First-principles data

| compound | system | theory | remark | result |
|---|---|---|---|---|
| non-crystalline In-Ga oxide of metal composition In:Ga = 1:5 | Ga atom (bonded to 5 O; 2.95 Å from the defect) at an O vacancy with two H 3.9 and 4.1 Å away (charge 0; as two H on metals; the missing O was bonded to 3 Ga; the metals nearest to the vacant site are Ga at 2.1 Å, Ga at 2.1 Å, Ga at 2.8 Å, Ga at 2.9 Å and Ga at 2.9 Å) | r2SCAN | such values missed their lab check; a learned potential made the glass; includes a lasting rearrangement of the glass | nuclear quadrupole coupling constant C_Q of ⁷¹Ga 10.7 MHz; electric-field-gradient (EFG) asymmetry η 0.37 |
| non-crystalline Ga-Zn oxide of metal composition Ga:Zn = 5:1 | Ga atom (bonded to 4 O; 2.58 Å from the defect) at an O vacancy (charge +2; the missing O was bonded to 3 Ga; nearest metals Ga at 2.1 Å, Ga at 2.6 Å, Ga at 2.7 Å, Ga at 2.9 Å and Ga at 3.8 Å) | r2SCAN | such values missed their lab check; a learned potential made the glass; includes a lasting rearrangement of the glass | nuclear quadrupole coupling constant C_Q of ⁷¹Ga -34.6 MHz; electric-field-gradient (EFG) asymmetry η 0.58 |
| In-Ga-Zn oxide (amorphous, 1:4:1 metal atomic ratio) | Ga atom (bonded to 5 O at 1.86 to 2.04 Å) (the higher in coupling of 2 such), melt-quench model no. 4, without defects | r2SCAN with semicore states | such values missed their lab check; a learned potential made the glass | nuclear quadrupole coupling constant C_Q of ⁷¹Ga 24.0 MHz |
| amorphous InGaZnO4 | Ga atom (bonded to 4 O; 2.47 Å from the defect) at an O vacancy holding two H (charge 0; as one H on metal and a hydroxyl; the missing O was bonded to 3 In; nearest metals In at 2.0 Å, In at 2.2 Å, In at 2.3 Å, Zn at 3.0 Å and In at 3.2 Å) | HSE06 on r2SCAN geometries | such values missed their lab check; a learned potential made the glass; includes a lasting rearrangement of the glass | nuclear quadrupole coupling constant C_Q of ⁷¹Ga 19.8 MHz |
| amorphous In-Ga-Zn oxide (In:Ga:Zn = 2:3:1) | Ga atom (bonded to 4 O; to 5 O without the defect; 3.02 Å from the defect) at interstitial H (charge +1; as a hydroxyl; nearest metals Ga at 2.4 Å, Ga at 2.6 Å, In at 2.7 Å, Ga at 2.8 Å and Ga at 3.0 Å) | LAK on r2SCAN geometries | such values missed their lab check; a learned potential made the glass | nuclear quadrupole coupling constant C_Q of ⁷¹Ga 10.5 MHz |
| non-crystalline In-Ga oxide of metal composition In:Ga = 1:1 | Ga atom (bonded to 4 O; 3.91 Å from the defect) at interstitial H (charge -1; as a hydroxyl; nearest metals Ga at 2.4 Å, In at 2.5 Å, In at 2.6 Å, Ga at 2.6 Å and Ga at 2.8 Å) | r2SCAN | such values missed their lab check; a learned potential made the glass; it may ionize in a larger cell; metals trap two of the electrons, and in HSE06 such forms are almost never as stable as charge +1; includes a lasting rearrangement of the glass | nuclear quadrupole coupling constant C_Q of ⁷¹Ga -10.3 MHz; electric-field-gradient (EFG) asymmetry η 0.82 |
| In-Ga-Zn oxide (amorphous, 3:1:1 metal atomic ratio) | Ga atom (bonded to 5 O; 3.67 Å from the defect) at an O vacancy with one H 3.6 Å away (charge -1; as H on metal; the missing O was bonded to 3 In; the metals nearest to the vacant site are Ga at 1.7 Å, In at 1.7 Å, In at 2.3 Å, In at 3.1 Å and In at 3.1 Å) | LAK on r2SCAN geometries | such values missed their lab check; a learned potential made the glass; it may ionize in a larger cell; metals trap two of the electrons, and in HSE06 such forms are almost never as stable as charge +1; the sign means little, as η is near 1 | nuclear quadrupole coupling constant C_Q of ⁷¹Ga 6.7 MHz |
| In-Ga-Zn oxide (amorphous, 1:2:1 metal atomic ratio) | Ga atom (with a share of the trapped electrons; neighbours O at 1.92, 1.92 and 1.99 Å; nearest metal Zn at 2.44 Å; 1.73 Å from the defect) at an O vacancy holding one H (charge -1; as H on metal; the missing O was bonded to 2 In and 1 Ga; nearest metals Zn at 1.6 Å, Ga at 1.7 Å, In at 2.3 Å, In at 2.5 Å and In at 3.7 Å) | r2SCAN | such values missed their lab check; a learned potential made the glass; metals trap two of the electrons, and in HSE06 such forms are almost never as stable as charge +1 | nuclear quadrupole coupling constant C_Q of ⁷¹Ga -26.5 MHz; electric-field-gradient (EFG) asymmetry η 0.72 |
| amorphous Ga-Zn oxide (Ga:Zn = 2:1) | Ga atom (bonded to 5 O; to 4 O without the defect; 2.59 Å from the defect) at interstitial H (charge +1; as a hydroxyl; nearest metals Ga at 2.4 Å, Zn at 2.5 Å, Ga at 2.6 Å, Ga at 3.0 Å and Ga at 3.1 Å) | LAK on r2SCAN geometries | such values missed their lab check; a learned potential made the glass | nuclear quadrupole coupling constant C_Q of ⁷¹Ga -18.8 MHz |
| non-crystalline In-Ga oxide of metal composition In:Ga = 2:1 | Ga atom (bonded to 5 O; 3.53 Å from the defect) at an O vacancy (charge 0; the missing O was bonded to 2 In and 1 Ga; nearest metals In at 1.7 Å, Ga at 1.9 Å, In at 2.4 Å, In at 3.4 Å and In at 3.4 Å) | r2SCAN | such values missed their lab check; a learned potential made the glass; it may ionize in a larger cell | nuclear quadrupole coupling constant C_Q of ⁷¹Ga 14.4 MHz; electric-field-gradient (EFG) asymmetry η 0.49 |
| amorphous In-Ga oxide (In:Ga = 1:2) | Ga atom (bonded to 4 O at 1.80 to 2.00 Å), defect-free, quenched sample 8 | r2SCAN with semicore states | such values missed their lab check; a learned potential made the glass | nuclear quadrupole coupling constant C_Q of ⁷¹Ga 24.1 MHz |
| In-Ga-Zn oxide (amorphous, 1:3:6 metal atomic ratio) | Ga atom (bonded to 4 O; 3.33 Å from the defect) at interstitial H (charge -1; as H on metal; nearest metals Zn at 1.6 Å, Zn at 1.7 Å, Zn at 2.8 Å, Zn at 2.8 Å and Ga at 2.9 Å) | LAK on r2SCAN geometries | such values missed their lab check; a learned potential made the glass; usually not the lowest form at this charge; includes a lasting rearrangement of the glass | nuclear quadrupole coupling constant C_Q of ⁷¹Ga 18.6 MHz |